First-principles data

| Crystal | Space group | Case | Theory | Remark | Result |
|---|---|---|---|---|---|
| gaseous ZrCl4(thf) | - | thf: tetrahydrofuran | PBE0-D3(BJ) | - | μ 6.84 D; E_HOMO -8.67 eV; theoretical E_gap (HOMO-LUMO) 6.50 eV; ZPE correction to the electronic energy 326.6 kJ mol⁻¹; standard entropy S° at 298 K 503 J/(mol K); harmonic IR peak position of the most intense band 399 cm^-1 |
| gaseous MoBr(CO)2 | - | name: bromodicarbonylmolybdenum | binary-encounter-Bethe (BEB) theory on Hartree-Fock orbitals with an ωB97M-V threshold | not checked against measurements; Hartree-Fock's electronic state may differ from DFT's; a ground state's spin is unsure | total ionisation cross section σ_ion for 70 eV electrons 13.5 Å²; total ionisation cross section σ_ion for 100 eV electrons 13.3 Å²; total ionisation cross section σ_ion for 200 eV electrons 10.8 Å²; total ionisation cross section σ_ion for 500 eV electrons 6.47 Å²; total ionisation cross section σ_ion for 1000 eV electrons 3.96 Å² |
| gas-phase reaction Al(CH3)ClF → Al(CH3)Cl + F | - | - | PBE0-D3(BJ) | not checked against measurements | ΔrH(298 K) 629.5 kJ mol⁻¹; entropy change of the reaction at 298 K and 1 bar 134 J/(mol K) |
| cyclo-C(CHCH2)CCCHCH adsorption structure on Ru(10-15) | - | - | rev-vdW-DF2 | - | sum of net atomic Bader charges over the adsorbate -0.97 e; work function shift on adsorption at 1 adsorbate per 1.35 nm² -0.43 eV; highest unscaled harmonic adsorbate frequency ω_max 3103 cm^-1 |
| AlV2C | No. 194 | diffusion of interstitial H, no tunneling, in the fastest direction, within the (001) plane | r²SCAN+rVV10 + harmonic transition-state theory on rescaled r²SCAN geometries and vibrations | not checked against measurements | log10 of the diffusion coefficient in m²/s at 100 °C -12.8; log10 of the diffusion coefficient in m²/s at 400 °C -9.9; log10 of the diffusion coefficient in m²/s at 800 °C -8.6; effective activation energy of diffusivity, −kB d(ln D)/d(1/T), at 400 °C 0.48 eV; log10 of the diffusion pre-exponential factor D0 (m²/s) at 400 °C -6.3 |
| gas-phase dissociation GaEtCl → GaEt + Cl | - | - | ωB97M-V//ωB97X-D3(BJ) | not checked against measurements | bond dissociation energy (BDE) at 0 K 2.99 eV |
| Mo | No. 229 | freestanding 1.1-nm-thick (100)-oriented thin film, 7 atomic layers, with 10.1 H atoms/nm² adsorbed in an ordered layer on the top face, 300 K, current along [011] | PBEsol on rescaled r²SCAN geometries | not checked against measurements | ballistic Landauer conductance per width 13.1 G₀/nm; ballistic conductance per unit cross-sectional area 0.925 ×10¹⁵ S/m²; area-normalized ballistic conductance relative to bulk 0.749; conductivity ratio σ/σ_bulk assuming equal, constant relaxation times 0.370 |
| gas-phase dissociative ionization e⁻ + nOctSH → CH3CH2CH2CH2CH2CH2CH2CH2⁺ (rearranged) + SH + 2 e⁻ | - | parent molecule: 1-octanethiol | CCSD(T)//ωB97X-D3(BJ) | not checked against measurements | thermochemical threshold at 0 K 10.00 eV |
| the third transition state in the aqueous cleavage of the B-O bond of B(OH)F-OSi(OH)3 (a cluster model of borosilicate glass) by water | - | 3 further explicit waters, in pure water, associative path; at this point: H transfer | B3LYP-D4/C-PCM | - | d(B–O) for the bond to the leaving group 1.568 angstrom; imaginary-mode frequency νi (magnitude) 496 cm^-1 |
| isolated neutral Zn–Xe atom pair | - | lowest electronic state found, classical scattering by the repulsive part of the potential, by centre-of-mass energy | scalar-relativistic MP2 | not checked against measurements | σm at 100 eV 4.66 Å²; σm at 300 eV 2.92 Å²; σm at 1000 eV 1.64 Å²; σm at 3000 eV 0.857 Å² |
| TaN | P-6m2 | Ni on N's site, rich limits set by the pure elements or spontaneous vacancies, ignoring other compounds | PBEsol on r²SCAN geometries | not checked against measurements; may not be converged with the cell's size | solution energy of Ni under Ta-rich conditions, relative to bulk Ni 5.17 eV; solution energy of Ni under N-rich conditions, relative to bulk Ni 7.83 eV |
| aqueous cleavage of the Si-O bond of Si(OH)2-O in the ring Si(OH)2O(SiH2O)4 (a cluster model of SiO2) by OH⁻ | - | 3 further explicit waters, etchant at 1 mol/L, associative path | ωB97M-V/C-PCM//B3LYP-D4 | this method missed its lab check | Gibbs free energy barrier at 25 °C (largest rise from the reactants or any preceding minimum) 56.9 kJ mol⁻¹; log10 k (Eyring, per bond, k in s⁻¹, 25 °C, 1 M etchant) 2.8 |
| 5-layer stack of BN in Ab Bc Ab Ba Ac stacking | - | sites lettered from the bottom, anions in capitals | optB86b-vdW | not checked against measurements | VB edge position relative to E_vac on the upper side -5.868 eV; CB edge position vs. top vacuum level -1.578 eV |
| a-Al2O3 with a surface OH coverage of 7.2 per nm² | - | reaction Ru(tmm)(CO)3 → Ru(tmm)(CO)2* + CO (Ru(tmm)(CO)3 = tricarbonyl(trimethylenemethane)ruthenium) at a full inhibitor layer of bis(dimethylamino)dimethylsilane (bound by SiMe2(NMe2)2 + H* → SiC4H12N* + C2H7N; 1.8 per nm²), less one molecule per cell,, 1.11 nm² cell | rev-vdW-DF2//r²SCAN+rVV10 | not checked against measurements; an unconfirmed saddle; one patch of a glass that a learned potential made; the slab has a lower form | ΔE‡ relative to the separated reactants 0.88 eV; reaction barrier from the adsorbed state 1.56 eV; inhibitor-induced shift in transition-state energy (inhibited minus uninhibited surface, each at its best site) 0.01 eV |
| coincidence interface of Ru(0001) with N-terminated TiN(111) | - | matched at 16:13 surface cells, rotated by 13.9°, TiN strained by 0.3% and 0.3% | r²SCAN+rVV10 | the same calculation in r2SCAN missed its lab check; an idealized interface | adhesion work 3.36 J/m2 |
| a-In–Ga–Zn–O with cation ratio In:Ga:Zn = 3:1:1 | - | O atom (bonded to 3 In; 3.13 Å from the defect) at an O vacancy holding one H (charge +1; as H on metal; the missing O was bonded to 3 In and 1 Ga; nearest metals Ga at 1.7 Å, In at 2.3 Å, In at 2.6 Å, In at 2.7 Å and In at 3.3 Å) | HSE06 on r²SCAN geometries | such values missed their lab check; a learned potential made the glass | NQCC C_Q for ¹⁷O 4.95 MHz |
| an adlayer of BH on Rh(111) | - | 1.01 nm² cell | r²SCAN+rVV10//rev-vdW-DF2 | the slab's lower magnetic state isn't used | mean reaction energy per adsorbate for forming the adlayer from BH3(g) and H2(g), at 1.0 nm⁻² -2.10 eV; mean reaction energy per adsorbate for forming the adlayer from BH3(g) and H2(g), at 4.0 nm⁻² -2.10 eV; mean reaction energy per adsorbate for forming the adlayer from BH3(g) and H2(g), at 6.0 nm⁻² -2.10 eV; mean reaction energy per adsorbate for forming the adlayer from BH3(g) and H2(g), at 7.9 nm⁻² -2.09 eV; mean reaction energy per adsorbate for forming the adlayer from BH3(g) and H2(g), at 9.9 nm⁻² -2.09 eV; mean reaction energy per adsorbate for forming the adlayer from BH3(g) and H2(g), at 11.9 nm⁻² -2.08 eV |
| a-SiO2 with OH:Si = 1:6 (Si36O75H6 cell) | - | reaction Si-OH + NH3 → Si-NH2 + H2O of one molecule with one Si-OH bond, at one 1.61 Å bond picked for a low transition state, with the attacked Si bonded to 4 O, and the leaving O to 1 H and 1 Si at an angle of 125° to the bond | rev-vdW-DF2 on r²SCAN+rVV10 geometries | barely checked against measurements; the glass is a bond-switching model; probably about 0.2 eV too low, to judge by coupled cluster on molecules | saddle-point energy (isolated molecule + pristine glass taken as zero) 0.83 eV |
| Si-Si scission by H2F3⁻(aq) (Si model cluster: Si(OH)3-SiH3) | - | 3 further explicit waters, etchant at 1 mol/L, associative path | ωB97M-V/SMD//B3LYP-D4 | this method missed its lab check | Gibbs free energy of association of the separated reactants into the reactant complex at 25 °C 10.2 kJ mol⁻¹; first transition-state free energy referenced to the reactants at infinite separation (silicon–fluorine bond formation, 25 °C) 50.9 kJ mol⁻¹; G(adduct intermediate) − G(separated reactants) at 25 °C 33.2 kJ mol⁻¹; ΔG‡ of TS2 for Si–Si scission with 4 H transfers at 25 °C, measured from the separated reactants 50.4 kJ mol⁻¹; Gibbs free energy of the product complex relative to the separated reactants at 25 °C -128.1 kJ mol⁻¹ |
| zinc-blende Si0.5Ge0.5 | - | complex formed by a vacant Si site and P incorporated on the Ge sublattice, an ordered alloy, charge -1, spin 1, about C3v symmetry, nucleus: Si with 4 Ge at 2.40 to 2.41 Å, 2.41 Å from the atom with the most spin, mean of 3 alike | DD-PBE0 on HSE06 geometries | the ground state is unsure; the isotropic part lacks core polarization | ²⁹Si isotropic hyperfine coupling constant -3.76 MHz; ²⁹Si anisotropic HFCC A_aniso (A∥ = A_iso + 2A_aniso) -1.06 MHz |
| clean Cu(111) | - | O atom (bonded to H and C, and to Cu of the surface) of intact adsorbed EtOH, coverage 1.14 per nm² | r²SCAN+rVV10 | - | r(O-H) 0.97 angstrom; r(O-C) 1.45 angstrom; adsorbate–surface O–Cu bond length 2.15 angstrom; height relative to the topmost heavy atom of the surface before adsorption 2.2 angstrom |
| B/P co-doped amorphous silica (3 B and 2 P per 14 Si, Si28B6P4O75 supercell) | - | reaction B-O + H2 → B-H + H-O of one molecule with one B-O bond, at the bond with the lowest transition state found | r²SCAN+rVV10 | barely checked against measurements; the glass is a bond-switching model; probably about 0.2 eV too low, to judge by coupled cluster on molecules; the attacked bond doesn't fully break | activation energy relative to the molecule's lowest-energy state next to the bond 0.72 eV |
| freestanding (112)-oriented tetragonal Hf0.5Zr0.5O2 (P42/nmc) thin film with a thickness of 8 cation layers | - | indexed on a 3.6 × 3.6 × 5.2 Å cell, Hf and Zr in alternate planes, 1×2 cell, bare | r²SCAN on r²SCAN+rVV10 geometries | not checked against measurements; the film left that phase as it relaxed, and what it became depends on the search | surface excess energy per unit area relative to the parent crystal, averaged over both sides 1.523 J/m2; relative energy ΔE referenced to monoclinic P21/c bulk 549.9 meV per cation; size of the vacuum-level shift from one face to the other 0.00 eV |
| low-density a-InGaZnO4 (ρ = 5.24 g/cm³) | - | O atom (bonded to 3 In at 2.02 to 2.10 Å), defect-free, quenched sample 4 | HSE06 on r²SCAN geometries | such values missed their lab check; a learned potential made the glass | NQCC C_Q for ¹⁷O 5.04 MHz |
| amorphous In-Zn oxide (In:Zn = 5:1) | - | O atom (bonded to 3 In; to 4 In without the defect; 1.68 Å from the defect) at interstitial H (charge +1; as a hydroxyl; nearest metals In at 2.5 Å, In at 2.6 Å, In at 2.7 Å, In at 2.9 Å and In at 3.0 Å) | HSE06 on r²SCAN geometries | such values missed their lab check; a learned potential made the glass | NQCC C_Q for ¹⁷O 2.98 MHz |
| gaseous GeH2Et⁺ | - | singlet, cation of: ethyldihydridogermanium | ωB97X-D3(BJ) | - | zero point energy (ZPE) 2.181 eV |
| isolated neutral B–P atom pair | - | lowest electronic state found, relative to the separate atoms | scalar-relativistic ωB97M-V | not checked against measurements | two-body interaction energy at 0.3 Å separation 837.0 eV; two-body interaction energy at 0.35 Å separation 586.7 eV; two-body interaction energy at 0.4 Å separation 418.6 eV; two-body interaction energy at 0.45 Å separation 304.3 eV; two-body interaction energy at 0.5 Å separation 225.5 eV; two-body interaction energy at 0.6 Å separation 131.3 eV |
| beta-Si3N4 | - | P incorporated on the N sublattice, 6h N site, neutral, P relaxed off the site, 1e20 defects/cm³, averaged over directions | r²SCAN + T-matrix and Boltzmann transport | this method missed its lab check; may not be converged in the phonon mesh; this method makes the pure crystal's conductivity far too high | lattice thermal conductivity at room temperature with defect scattering from the mass difference only 166 W/m-K; LTC at room temperature with the defect modelled solely by changes in interatomic force constants 122 W/m-K |
| amorphous In-Ga-Zn oxide (In:Ga:Zn = 3:1:2) | - | In atom (with a share of the trapped electrons; neighbours O at 2.12, 2.14, 2.30 and 2.37 Å; nearest metal In at 2.87 Å; 1.69 Å from the defect) at an O vacancy holding one H (charge -1; as H on metal; the missing O was bonded to 2 In and 2 Zn; nearest metals In at 1.3 Å, In at 1.7 Å, In at 2.8 Å, Zn at 3.8 Å and Ga at 3.8 Å) | LAK ΔSCF on r²SCAN geometries | not checked against measurements; a learned potential made the glass; metals trap two of the electrons, and in HSE06 such forms are almost never as stable as charge +1; without the cell's charged background, about 0.2 eV higher per unit of positive charge | In 3d XPS binding energy shift vs. the mean over In atoms in the defect-free film -0.36 eV |
| Ti-doped m-HfO2 (P21/c), 6.25 cat% Ti | - | clamped to the polar phase's (111) plane at -1% biaxial strain, in its own lowest orientation, one quasi-random Hf30Ti2O64 cell | r²SCAN+rVV10 | the monoclinic phase is strongly distorted | cell volume per cation 34.26 Å³; average in-plane stress (positive = tensile, negative = compressive) -0.7 GPa |
| Si–O bond-breaking reaction between H3PO4 and the borosilicate glass model anion Si(OH)3-OB(OH)3⁻ under aqueous conditions | - | 3 further explicit waters, etchant at 1 mol/L, associative path | PBE0-D3(BJ)/SMD//B3LYP-D4 | this method missed its lab check | Gibbs free energy of the product complex relative to the separated reactants at 25 °C -16.6 kJ mol⁻¹ |
| isolated neutral Ca–Fe atom pair | - | lowest electronic state found, positive if the Fe end is positive | scalar-relativistic r²SCAN | - | dipole moment μ at an interatomic distance of 0.5 Å -0.28 D; dipole moment μ at an interatomic distance of 0.6 Å -4.21 D; dipole moment μ at an interatomic distance of 0.7 Å -3.51 D; dipole moment μ at an interatomic distance of 0.8 Å -0.40 D; dipole moment μ at an interatomic distance of 0.9 Å 1.43 D; dipole moment μ at an interatomic distance of 1 Å 1.51 D |